Computed values

According to r2SCAN meta-GGA, Pb2ZnSnTe4 [R-3m] (on the lattice of Pb2CdSnTe4) (remark: without LO-TO splitting) has a maximum zone-center phonon frequency (no LO-TO splitting) of 126 cm-1.